First-principles data

1. Pb2O(OH)I [C2/m]: HSE calculated direct band gap 2.89 eV
2. HgPtF4 [I4/mcm]: HSE calculated direct band gap 1.44 eV
3. Bi2Ta3Te5 [I-43m]: HSE calculated direct band gap 1.26 eV
4. ZrBrCl [P21/m]: HSEsol calculated direct band gap 0.89 eV, calculated density 4.53 g cm⁻³, energy relative to competing phases 57 meV per atom